formula  space group  case  functional  remark  result
RhSi  P2_13  Rh self-interstitial  DFT-r2SCAN  this method missed its lab check on diffusion in compounds  barrier height for migration 1.18 eV; sum of defect formation energy and migration barrier, stoichiometric crystal at 300 °C 5.29 eV
gaseous CHBr3⁺  -  doublet, rearranged, cation of: tribromomethane  ωB97X-D3(BJ)  -  r(C-H) 1.085 Å; minimum internuclear distance r_min(C–Br) 1.860 Å
interstitial Sn in amorphous Ta2N  -  relaxed from the largest voids, mean over sites  DFT-r2SCAN  a learned potential made the glass  net atomic charge of Sn at its resting site from Bader analysis -0.55 e; Sn Bader volume at the local minimum 21.5 Å^3; magnetic moment on Sn at its relaxed site 0.0 μB; nearest-neighbor distance of Sn in the relaxed structure 2.55 Å
H-terminated Si0.75Ge0.25(001)-(2×1), pseudomorphically strained to Si (−1.0%)  -  reaction H* + H* → H2(g) (recombinative desorption) at the two atoms of one dimer (Si-H and Ge-H), 2.36 nm² cell  ωB97M-V//r2SCAN+rVV10 with a CCSD(T) cluster correction  r2SCAN+rVV10 missed its lab check on barriers; a higher saddle may lie on the way; one random arrangement of the alloy; other bonds change too; the surface rearranged as it relaxed  activation energy E_a 2.53 eV; E_a,rev (from adsorbed products) 0.71 eV